Simulation summary

monoclinic InAu$_5$Sb$_2$ [P2$_1$/m, monoclinic] | DFT (r2SCAN) | product of resistivity and electron mean free path along the least favourable axis: 23.8 ×10⁻¹⁶ Ω m²
tetragonal Zr$_3$Se [I$\bar{4}$, tetragonal] | DFT (r2SCAN) | product of resistivity and electron mean free path along the least favourable axis: 44.5 ×10⁻¹⁶ Ω m²
Pd9CuAg2 [P4/mmm] | DFT (r2SCAN) | product of resistivity and electron mean free path along the least favourable axis: 8.20 ×10⁻¹⁶ Ω m² | transport spin polarization P$_t$: 5 %
Ra4AsBr4 [C2/m, no. 12] | r2SCAN+rVV10 | product of resistivity and electron mean free path along the least favourable axis: 135 ×10⁻¹⁶ Ω m²
tetragonal Pd$_6$FeTe [P4/mmm, tetragonal] | DFT (r2SCAN) | product of resistivity and electron mean free path along the least favourable axis: 17.6 ×10⁻¹⁶ Ω m² | transport spin polarization P$_t$: 19 %
tetragonal Al$_4$Ga$_3$AuCa$_2$ [P$\bar{4}$m2, tetragonal] | DFT (r2SCAN) | product of resistivity and electron mean free path along the least favourable axis: 91.0 ×10⁻¹⁶ Ω m²
orthorhombic Sn$_2$LaCa$_3$ [Pmc2$_1$, orthorhombic] | DFT (r2SCAN) | product of resistivity and electron mean free path along the least favourable axis: 106 ×10⁻¹⁶ Ω m² | transport spin polarization P$_t$: 75 %
MgPd5Au6 [Immm] | DFT (r2SCAN) | product of resistivity and electron mean free path along the least favourable axis: 16.3 ×10⁻¹⁶ Ω m²
tetragonal InNbHf$_2$ [P4/mmm, tetragonal] | DFT (r2SCAN) | product of resistivity and electron mean free path along the least favourable axis: 22.6 ×10⁻¹⁶ Ω m²
trigonal silver indium selenide (AgInSe$_2$) [P3m1, trigonal] | r2SCAN+rVV10 | product of resistivity and electron mean free path along the least favourable axis: 240 ×10⁻¹⁶ Ω m²
orthorhombic GaRu$_2$B [Cmcm, orthorhombic] | DFT (r2SCAN) | product of resistivity and electron mean free path along the least favourable axis: 20.1 ×10⁻¹⁶ Ω m²
tetragonal MoNb$_{14}$Ta [P4/mmm, tetragonal] | DFT (r2SCAN) | product of resistivity and electron mean free path along the least favourable axis: 5.10 ×10⁻¹⁶ Ω m²
rhombohedral AlAg$_3$Sc$_4$ [R$\bar{3}$m, rhombohedral] | DFT (r2SCAN) | product of resistivity and electron mean free path along the least favourable axis: 15.9 ×10⁻¹⁶ Ω m²
Fe3PtAs4 [Pm] | DFT (r2SCAN) | product of resistivity and electron mean free path along the least favourable axis: 31.5 ×10⁻¹⁶ Ω m² | transport spin polarization P$_t$: 29 %
orthorhombic Sc$_4$CBiSb [Cmcm, orthorhombic] | DFT (r2SCAN) | product of resistivity and electron mean free path along the least favourable axis: 33.0 ×10⁻¹⁶ Ω m² | transport spin polarization P$_t$: 19 %
Ag2MgGaS4 [I-4] | DFT (r2SCAN) | product of resistivity and electron mean free path along the least favourable axis: 44.9 ×10⁻¹⁶ Ω m² | transport spin polarization P$_t$: -27 %